DFT results

We ran r2SCAN+rVV10 on the (111) surface of Cs2HfSe3 [Cmcm] and found that its γ_surf is 0.34 J/m^2.
We ran r²SCAN on the (102) surface of ordered MgGa₀.₂₅Al₀.₇₅CrS₄ [P2/m, No. 10] (remark: perhaps lowered by a distortion) and found that its γ_surf is 0.97 J/m^2.
We ran r²SCAN on the (001) surface of Mg₁₆O₃₂SiTi₇ [C2, No. 5] and found that its γ_surf is 1.22 J/m^2.
We ran r²SCAN on the (0001) surface of Cu₃GaLi₂ [R-3m, No. 166] and found that its γ_surf is 1.20 J/m^2.
We ran r²SCAN on the (021) surface of LaBiO4 [C2/c] and found that its γ_surf is 0.71 J/m^2.
We ran r²SCAN on the (001) surface of Ga₇NiO₂₈Si₈ [P1, No. 1] and found that its γ_surf is 1.23 J/m^2.
We ran r2SCAN+rVV10 on the (11-20) surface of ordered GeTe₀.₅S₀.₅ [R3m, No. 160] and found that its γ_surf is 0.38 J/m^2.
When the (011) surface of Ge₂Ni₃Rh [Pmc2₁, No. 26] (spin-paired calculation) is calculated with r²SCAN, the γ_surf is 1.78 J/m^2.